DFT results

MoSi2 (I4/mmm), H_i defect, P_H2 = 1 bar, solid solution only, compounds not considered by RPBE on rescaled r2SCAN geometries (remark: not checked against measurements) -> log10 of the equilibrium concentration of dissolved H in atoms per host atom at 100 °C -21.2, log10 of the equilibrium concentration of dissolved H in atoms per host atom at 400 °C -13.3, log10 of the equilibrium concentration of dissolved H in atoms per host atom at 800 °C -9.6